Q³ α-cristobalite SiO2(101) surface (4.9 SiOH nm⁻²), band of the torsion of CH3 bonded to N (3 modes per cell) at the reacting site before the step O-Hf(C5H5)(NMe2)2* → O-HfH(C5H5)(NMe2)* + MeN=CH2 (earlier: HfCp(NMe2)3 binds at O-H and loses NMe2 as HNMe2), A_cell = 1.6 nm² | r2SCAN+rVV10 (remark: not checked against measurements; less sure, as it couples to atoms that were held) | per-cell infrared absorption intensity for light polarized normal to the surface 6.6 km/mol